Calculated properties

MoRu2Si (110) surface [P4/mmm], 4.0 Å thick film
functional: DFT-PBEsol
electron work function: 4.80 eV

wolframite-type ScTaO4, manganese substitutional on tantalum, site fraction 1/8
functional: r2SCAN+rVV10
net spin magnetic moment per cell: 2 μ_B
maximum spin magnetic moment on a single atom: 2.030 μ_B

Ga7Te10 [R32], molybdenum substitutional on tellurium (site 2 of 5), site fraction 1/20
functional: DFT (LDA)
net spin magnetic moment per cell: 4 μ_B
maximum spin magnetic moment on a single atom: 2.985 μ_B

MgAu3Zn4 [C2/m]
functional: DFT-r2SCAN
lattice constant a: 17.24 angstrom
unit-cell edge length b: 3.612 angstrom
c: 4.158 angstrom
mass per unit volume: 11.57 g/cc
mean NN distance: 2.704 angstrom
angle β between the conventional lattice vectors a and c: 103.6 degrees

tetragonal rutile VO2
functional: GAM
total magnetic moment per atom: 0.33 Bohr magnetons per atom

Y2SnN (11-20) surface [R-3m], 5.2 Å thick film
functional: DFT-PBEsol
electron work function: 2.82 eV

Fe3Ni (0001) surface [R-3m], 6.5 Å thick film
functional: DFT (LDA)
electron work function: 4.50 eV

InGa3Al2As6 (100) surface [C2], 6.1 Å thick film
functional: r2SCAN+D3(BJ)-ATM
ionization potential (IP): 5.42 eV